DFT results

Task: estimate the DFT-r2SCAN result for La3BCCl3 in P21/m (remark: the magnetic order is undecided).
Answer: maximum local magnetic moment 0.13 Bohr magnetons, μ_0M_s 0.05 T and absolute value of the spin polarization at EF 22 %

Q: What does DFT-r2SCAN give for Mn2RuGe5 in No. 118?
A: The maximum local magnetic moment is 3.17 Bohr magnetons, the μ_0M_s is 0.07 T, the absolute value of the spin polarization at EF is 8 % and the energetic preference for ferromagnetism over the lowest-lying alternative ordering is -171 meV per magnetic atom.

Q: What does DFT-r2SCAN give for In12IrV3O28 in Cm?
A: The maximum local magnetic moment is 0.72 Bohr magnetons, the μ_0M_s is 0.00 T and the energetic preference for ferromagnetism over the lowest-lying alternative ordering is -6 meV per magnetic atom.

Task: estimate the r²SCAN+rVV10 result for CeRhSb in No. 62.
Answer: maximum local magnetic moment 0.82 Bohr magnetons, μ_0M_s 0.00 T, absolute value of the spin polarization at EF 0.00 % and energetic preference for ferromagnetism over the lowest-lying alternative ordering -10 meV per magnetic atom

Q: What does DFT-r2SCAN give for α-GdC2?
A: The maximum local magnetic moment is 6.93 Bohr magnetons, the μ_0M_s is 0.00 T, the absolute value of the spin polarization at EF is 0.00 % and the energetic preference for ferromagnetism over the lowest-lying alternative ordering is -20 meV per magnetic atom.

Q: What does r²SCAN+U give for CoMn2O3 in No. 164?
A: The maximum local magnetic moment is 4.23 Bohr magnetons and the μ_0M_s is 0.00 T.

Task: estimate the DFT-r2SCAN result for BaMn2O4 in No. 57.
Answer: maximum local magnetic moment 3.11 Bohr magnetons, μ_0M_s 0.00 T and energetic preference for ferromagnetism over the lowest-lying alternative ordering -96 meV per magnetic atom

Task: estimate the r²SCANh result for BaY2NiO5 in No. 71.
Answer: maximum local magnetic moment 1.60 Bohr magnetons, μ_0M_s 0.00 T and energetic preference for ferromagnetism over the lowest-lying alternative ordering -63 meV per magnetic atom

Q: What does DFT-r2SCAN give for Fe3Ir in No. 225?
A: The maximum local magnetic moment is 3.08 Bohr magnetons, the μ_0M_s is 2.20 T, the absolute value of the spin polarization at EF is 18 % and the energetic preference for ferromagnetism over the lowest-lying alternative ordering is 177 meV per magnetic atom.

Q: What does r²SCAN+U give for Ca3MnFe12Ti16O48 in No. 8?
A: The maximum local magnetic moment is 4.26 Bohr magnetons, the μ_0M_s is 0.60 T and the energetic preference for ferromagnetism over the lowest-lying alternative ordering is -3 meV per magnetic atom.

Task: estimate the DFT-r2SCAN result for La2AlTe in No. 63 (remark: the magnetic order is undecided).
Answer: maximum local magnetic moment 0.06 Bohr magnetons, μ_0M_s 0.02 T and absolute value of the spin polarization at EF 10 %

Task: estimate the r²SCAN+U result for TiW7Si16O48 in C2 (remark: the magnetic order is undecided).
Answer: maximum local magnetic moment 0.92 Bohr magnetons, μ_0M_s 0.18 T and energetic preference for ferromagnetism over the lowest-lying alternative ordering 0.0 meV per magnetic atom

Task: estimate the DFT-r2SCAN result for Ga2Al3O8 in No. 12.
Answer: maximum local magnetic moment 0.17 Bohr magnetons, μ_0M_s 0.09 T, absolute value of the spin polarization at EF 100 % and energetic preference for ferromagnetism over the lowest-lying alternative ordering 5 meV per magnetic atom

Task: estimate the DFT-r2SCAN result for Hf3Co2Zn3 in No. 189.
Answer: maximum local magnetic moment 0.78 Bohr magnetons, μ_0M_s 0.00 T, absolute value of the spin polarization at EF 0.00 % and energetic preference for ferromagnetism over the lowest-lying alternative ordering -18 meV per magnetic atom

Task: estimate the DFT-r2SCAN result for Co3Ru in No. 187.
Answer: maximum local magnetic moment 1.94 Bohr magnetons, μ_0M_s 0.00 T, absolute value of the spin polarization at EF 0.00 % and energetic preference for ferromagnetism over the lowest-lying alternative ordering -24 meV per magnetic atom

Q: What does r²SCAN+rVV10 give for In31RuTe16Se32 in No. 8 (remark: the magnetic order is undecided)?
A: The maximum local magnetic moment is 0.51 Bohr magnetons, the μ_0M_s is 0.00 T and the energetic preference for ferromagnetism over the lowest-lying alternative ordering is 0.0 meV per magnetic atom.